Q: What does DFT-PBEsol give for W occupying Si sites at the (113) twin plane in C54 TiSi2 (1.4 solute atoms per nm², axes named a < b < c) (remark: not checked against measurements)?
A: The segregation energy from the same sort of site in bulk TiSi2 (negative if bound) (most stable site) is -1.77 eV.